When LaAsTe (space group Pnma) is calculated with r2SCAN+rVV10, the absolute value of the nuclear quadrupole coupling constant of arsenic is 227 MHz, the maximum arsenic nuclear quadrupole resonance (NQR) frequency is 116 MHz, the Vzz(Te) is 5.53 ×10²¹ V/m² and the ηQ(Te) is 0.06.
We ran r²SCAN on As1 Ca1 Pt1 (space group I41md) and found that its absolute value of the nuclear quadrupole coupling constant of arsenic is 29.4 MHz and its maximum arsenic nuclear quadrupole resonance (NQR) frequency is 15.1 MHz.
When Li6 O4 Zn1 (space group P42/nmc) is calculated with r²SCAN, the absolute value of the nuclear quadrupole coupling constant of oxygen is 2.14 MHz and the maximum oxygen nuclear quadrupole resonance (NQR) frequency is 0.639 MHz.
When Hf3 K2 Mn1 S8 (space group R3m) is calculated with r2SCAN+rVV10, the absolute value of the nuclear quadrupole coupling constant of hafnium is 529 MHz and the maximum hafnium nuclear quadrupole resonance (NQR) frequency is 113 MHz.
When Ag3 Ba2 Ca1 Sb4 (space group P-4m2) is calculated with r2SCAN+rVV10, the absolute value of the nuclear quadrupole coupling constant of calcium is 0.486 MHz and the maximum calcium nuclear quadrupole resonance (NQR) frequency is 0.104 MHz.
We ran r²SCAN on Ca2PtGa6 (space group P-3m1) and found that its absolute value of the nuclear quadrupole coupling constant of gallium is 23.3 MHz and its maximum gallium nuclear quadrupole resonance (NQR) frequency is 11.9 MHz.
When Ac2 Mn1 O6 Sc1 (space group P4/mmm) is calculated with r2SCAN+U, the absolute value of the nuclear quadrupole coupling constant of scandium is 15.1 MHz, the maximum scandium nuclear quadrupole resonance (NQR) frequency is 3.23 MHz, the Vzz(Ac) is 0.07 ×10²¹ V/m² and the ηQ(Ac) is 0.00.
We ran r²SCAN on Ag3 Ga1 La1 (space group Cm) and found that its absolute value of the nuclear quadrupole coupling constant of gallium is 10.6 MHz and its maximum gallium nuclear quadrupole resonance (NQR) frequency is 5.33 MHz.
When Al2 Hf1 Pd8 (space group Immm) is calculated with r²SCAN, the absolute value of the nuclear quadrupole coupling constant of aluminum is 3.81 MHz and the maximum aluminum nuclear quadrupole resonance (NQR) frequency is 1.06 MHz.
We ran r2SCAN+rVV10 on Co1 Cr1 Fr2 S4 (space group Fddd) and found that its absolute value of the nuclear quadrupole coupling constant of sulfur is 7.21 MHz and its maximum sulfur nuclear quadrupole resonance (NQR) frequency is 3.65 MHz.
We ran r²SCAN on TiVCu4Zn2 (space group P4/mmm) and found that its absolute value of the nuclear quadrupole coupling constant of vanadium is 1.78 MHz, its maximum vanadium nuclear quadrupole resonance (NQR) frequency is 0.370 MHz, its Vzz(Cu) is 1.16 ×10²¹ V/m², its ηQ(Cu) is 0.45, its absolute value of the nuclear quadrupole coupling constant of copper is 6.18 MHz and its maximum copper nuclear quadrupole resonance (NQR) frequency is 3.19 MHz.
When Ca1 Ga2 S2 Se2 (space group Cccm) is calculated with r²SCAN, the absolute value of the nuclear quadrupole coupling constant of gallium is 11.8 MHz, the maximum gallium nuclear quadrupole resonance (NQR) frequency is 6.76 MHz, the Vzz(Se) is -20.0 ×10²¹ V/m², the ηQ(Se) is 0.61, the Vzz(S) is -8.66 ×10²¹ V/m² and the ηQ(S) is 0.53.
When Mn1 O6 Sb1 Zn2 (space group P1) is calculated with r2SCAN+U, the absolute value of the nuclear quadrupole coupling constant of antimony is 116 MHz and the maximum antimony nuclear quadrupole resonance (NQR) frequency is 34.8 MHz.
We ran r2SCAN+rVV10 on Cl8 Cs3 K4 Rb1 (space group R-3m) and found that its absolute value of the nuclear quadrupole coupling constant of rubidium is 8.67 MHz and its maximum rubidium nuclear quadrupole resonance (NQR) frequency is 4.34 MHz.
When C3H6BiN9O (space group P21/c) is calculated with r2SCAN+rVV10, the absolute value of the nuclear quadrupole coupling constant of oxygen is 10.2 MHz and the maximum oxygen nuclear quadrupole resonance (NQR) frequency is 3.05 MHz.
When Mn1 Na1 Ni1 Te3 (space group P21/m) is calculated with r²SCAN, the absolute value of the nuclear quadrupole coupling constant of nickel is 7.47 MHz, the maximum nickel nuclear quadrupole resonance (NQR) frequency is 3.76 MHz, the Vzz(Mn) is 1.18 ×10²¹ V/m², the ηQ(Mn) is 0.16, the absolute value of the nuclear quadrupole coupling constant of manganese is 9.41 MHz and the maximum manganese nuclear quadrupole resonance (NQR) frequency is 2.81 MHz.
When Ir1 Zn6 Zr2 (space group P-3m1) is calculated with r²SCAN, the absolute value of the nuclear quadrupole coupling constant of zinc is 8.68 MHz and the maximum zinc nuclear quadrupole resonance (NQR) frequency is 2.59 MHz.
We ran r²SCAN on CrMnFe2N (space group P4/mmm) and found that its absolute value of the nuclear quadrupole coupling constant of manganese is 20.5 MHz, its maximum manganese nuclear quadrupole resonance (NQR) frequency is 6.14 MHz, its Vzz(Fe) is 4.58 ×10²¹ V/m², its ηQ(Fe) is 0.80, its Vzz(N) is -1.93 ×10²¹ V/m² and its ηQ(N) is 0.00.
We ran r2SCAN+U on NaBaMoF6 (space group P312) and found that its absolute value of the nuclear quadrupole coupling constant of barium is 24.6 MHz, its maximum barium nuclear quadrupole resonance (NQR) frequency is 12.3 MHz, its Vzz(Mo) is 0.70 ×10²¹ V/m², its ηQ(Mo) is 0.00, its absolute value of the nuclear quadrupole coupling constant of molybdenum is 0.372 MHz and its maximum molybdenum nuclear quadrupole resonance (NQR) frequency is 0.111 MHz.
We ran r²SCAN on Cs1 F6 Pt1 Rb1 (space group P-31c) and found that its absolute value of the nuclear quadrupole coupling constant of rubidium is 14.0 MHz, its maximum rubidium nuclear quadrupole resonance (NQR) frequency is 7.02 MHz, its Vzz(F) is 21.0 ×10²¹ V/m² and its ηQ(F) is 0.02.
When Ba2Pd4Bi3Sb (space group P-4m2) is calculated with r2SCAN+rVV10, the absolute value of the nuclear quadrupole coupling constant of antimony is 232 MHz and the maximum antimony nuclear quadrupole resonance (NQR) frequency is 69.7 MHz.
We ran r2SCAN+rVV10 on As1 Ba4 O1 Sb1 (space group Cmcm) and found that its absolute value of the nuclear quadrupole coupling constant of arsenic is 37.4 MHz, its maximum arsenic nuclear quadrupole resonance (NQR) frequency is 20.2 MHz, its Vzz(O) is 4.45 ×10²¹ V/m², its ηQ(O) is 0.01, its absolute value of the nuclear quadrupole coupling constant of oxygen is 2.75 MHz and its maximum oxygen nuclear quadrupole resonance (NQR) frequency is 0.826 MHz.
When ZrTi2NiPd3As4 (space group Pm) is calculated with r²SCAN, the absolute value of the nuclear quadrupole coupling constant of nickel is 3.21 MHz and the maximum nickel nuclear quadrupole resonance (NQR) frequency is 1.77 MHz.
When Co1 Si1 Zn2 (space group P63/mmc) is calculated with r²SCAN, the absolute value of the nuclear quadrupole coupling constant of zinc is 3.89 MHz, the maximum zinc nuclear quadrupole resonance (NQR) frequency is 1.17 MHz, the Vzz(Si) is 7.16 ×10²¹ V/m² and the ηQ(Si) is 0.00.